| Compound | Space group | Case | Method | Remark | Result |
|---|---|---|---|---|---|
| CoNiB2 | Pmn21 | - | vdW-DF2 | - | density of electronic states g(E) within roughly 0.2 eV on either side of the Fermi level 0.495 states/eV per atom |
| V2CSn MAX phase | P63/mmc | - | mBEEF | - | density of electronic states g(E) within roughly 0.2 eV on either side of the Fermi level 0.711 states/eV per atom |
| tetragonal CaPdGa2Ge | I4mm | - | AM05 | - | density of electronic states g(E) within roughly 0.2 eV on either side of the Fermi level 0.325 states/eV per atom |
| orthorhombic NbTiSi2 | Pmn21 | - | HISS | - | density of electronic states g(E) within roughly 0.2 eV on either side of the Fermi level 0.378 states/eV per atom |
| orthorhombic Al5Ge | Cmmm | - | HSE06 | - | density of electronic states g(E) within roughly 0.2 eV on either side of the Fermi level 0.348 states/eV per atom |
| cubic NiGaP | F-43m | on the lattice of NiAlP | r2SCAN | - | density of electronic states g(E) within roughly 0.2 eV on either side of the Fermi level 0.260 states/eV per atom; average Fermi velocity 6.240 10⁵ m/s; maximum atom-resolved spin moment 0.000 Bohr magnetons |
| cubic Co2AlSi | Fm-3m | - | r²SCAN+SOC | - | density of electronic states g(E) within roughly 0.2 eV on either side of the Fermi level 0.252 states/eV per atom; maximum atom-resolved spin moment 0.720 Bohr magnetons; largest absolute orbital contribution to an atom's magnetic moment 0.015 Bohr magnetons |
| Sc3S4 | I4/mmm | -1.6% biaxial strain in the (100) plane | HSE06 | - | density of electronic states g(E) within roughly 0.2 eV on either side of the Fermi level 0.211 states/eV per atom; E_strained − E_unstrained 7.536 meV per atom; avg. in-plane stress (+ = tension) -4.033 GPa |
| tetragonal Ta2Co | I4/mcm | -2% biaxial strain in the (001) plane | HSE06 | - | density of electronic states g(E) within roughly 0.2 eV on either side of the Fermi level 0.632 states/eV per atom; E_strained − E_unstrained 19.21 meV per atom; avg. in-plane stress (+ = tension) -10.37 GPa |
| cubic Ba2P | Fm-3m | - | r2SCAN | - | density of electronic states g(E) within roughly 0.2 eV on either side of the Fermi level 0.613 states/eV per atom; average Fermi velocity 3.972 10⁵ m/s; direction-averaged ω_p 2.699 eV; product of resistivity and electron mean free path, averaged over directions 30.35 10⁻¹⁶ Ω m² |
| tetragonal TiPdAu | I4mm | - | LDA | - | density of electronic states g(E) within roughly 0.2 eV on either side of the Fermi level 0.511 states/eV per atom; average Fermi velocity 3.696 10⁵ m/s |
| 2H-tantalum disulfide | - | +3% uniaxial strain along [11-20], other dimensions held | rVV10 | - | density of electronic states g(E) within roughly 0.2 eV on either side of the Fermi level 0.867 states/eV per atom; E_strained − E_unstrained 9.780 meV per atom; uniaxial normal stress (compression negative) 5.127 GPa |
| orthorhombic ScSi2 (scandium disilicide) | Cmcm | - | PBEsol | - | density of electronic states g(E) within roughly 0.2 eV on either side of the Fermi level 0.367 states/eV per atom |
| HfIr | P4/mmm | - | HSE06 | - | density of electronic states g(E) within roughly 0.2 eV on either side of the Fermi level 0.550 states/eV per atom; average Fermi velocity 5.995 10⁵ m/s |
| CoSi | Pnma | - | AM05 | - | density of electronic states g(E) within roughly 0.2 eV on either side of the Fermi level 0.545 states/eV per atom |
| tetragonal TiGe | P4/mmm | - | PBEsol | - | density of electronic states g(E) within roughly 0.2 eV on either side of the Fermi level 0.577 states/eV per atom; direction-averaged ω_p 5.497 eV; intraband plasma energy for polarisation parallel to the basal plane 5.878 eV; c-axis Drude plasma frequency 4.642 eV; product of resistivity and electron mean free path, averaged over directions 9.959 10⁻¹⁶ Ω m²; product of resistivity and electron mean free path in the ab plane 8.884 10⁻¹⁶ Ω m² |
| trigonal WRu5N3 | P3m1 | - | PBEsol | - | density of electronic states g(E) within roughly 0.2 eV on either side of the Fermi level 0.996 states/eV per atom |
| orthorhombic Eu2Cu2In | Immm | - | PBEsol+SOC | - | density of electronic states g(E) within roughly 0.2 eV on either side of the Fermi level 1.754 states/eV per atom; maximum atom-resolved spin moment 6.490 Bohr magnetons; largest absolute orbital contribution to an atom's magnetic moment 0.367 Bohr magnetons |
| AgNi2VS4 | P-42m | +2.4% uniaxial strain along [110] | r²SCAN+rVV10 | - | density of electronic states g(E) within roughly 0.2 eV on either side of the Fermi level 0.492 states/eV per atom; electron spin polarization in an energy window around E_F -95.43 %; maximum atom-resolved spin moment 0.745 Bohr magnetons; E_strained − E_unstrained 0.696 meV per atom; uniaxial normal stress (compression negative) 0.655 GPa |
| NiAs-type IrSn | P63/mmc | - | HSE06 | - | density of electronic states g(E) within roughly 0.2 eV on either side of the Fermi level 0.314 states/eV per atom; average Fermi velocity 8.812 10⁵ m/s |
| MoWGe4 | Cmmm | - | LAK | - | density of electronic states g(E) within roughly 0.2 eV on either side of the Fermi level 0.123 states/eV per atom |
| rhombohedral Sc2NS | R-3m | - | LDA | - | density of electronic states g(E) within roughly 0.2 eV on either side of the Fermi level 0.329 states/eV per atom; average Fermi velocity 5.384 10⁵ m/s |
| tetragonal NbCo3Al2 | P4/mmm | at 20 GPa | v2-sregTM | - | density of electronic states g(E) within roughly 0.2 eV on either side of the Fermi level 0.440 states/eV per atom |
| orthorhombic Sr2Ag2Al | Immm | - | PBEsol | - | density of electronic states g(E) within roughly 0.2 eV on either side of the Fermi level 0.572 states/eV per atom; Hill shear modulus 19.84 GPa; VRH Young's modulus 51.68 GPa; Poisson's ratio (Voigt–Reuss–Hill average) 0.303; longitudinal wave velocity of the polycrystalline aggregate 3.638 km s⁻¹; isotropic aggregate V_S 1.935 km s⁻¹ |
| orthorhombic Hf2MnVPt4 | Cmmm | - | r²SCAN+rVV10 | - | density of electronic states g(E) within roughly 0.2 eV on either side of the Fermi level 0.516 states/eV per atom; electron spin polarization in an energy window around E_F 8.72 %; maximum atom-resolved spin moment 4.050 Bohr magnetons |
| hexagonal Mg3AuAl3Si2 | P-62m | - | PBEsol | - | density of electronic states g(E) within roughly 0.2 eV on either side of the Fermi level 0.290 states/eV per atom; Hill shear modulus 46.66 GPa; VRH Young's modulus 118.3 GPa; elastic tensor component C11 152.6 GPa; elastic tensor component C12 48.27 GPa; elastic tensor component C13 53.30 GPa |
| trigonal CaAg2As2 | P-3m1 | - | WC | - | density of electronic states g(E) within roughly 0.2 eV on either side of the Fermi level 0.542 states/eV per atom |
| cubic Si4C3Ge | P-43m | -0.5% biaxial strain in the (001) plane | HSE06 | - | density of electronic states g(E) within roughly 0.2 eV on either side of the Fermi level 0.061 states/eV per atom |
| rhombohedral BaCuGe2 | R-3m | - | MS2 | doubtful: the average over energy may be far from the value at the Fermi level itself, and can even change the other way | density of electronic states g(E) within roughly 0.2 eV on either side of the Fermi level 0.358 states/eV per atom |
| Sr2AuZn | R3m | - | PBEsol | - | density of electronic states g(E) within roughly 0.2 eV on either side of the Fermi level 0.724 states/eV per atom; average Fermi velocity 4.872 10⁵ m/s |
| SrRhNiGa2 | I-4m2 | - | rVV10 | - | density of electronic states g(E) within roughly 0.2 eV on either side of the Fermi level 0.425 states/eV per atom |
| Nb2CdCl6 | C2/m | - | HSE06+D3(BJ) | - | density of electronic states g(E) within roughly 0.2 eV on either side of the Fermi level 0.256 states/eV per atom |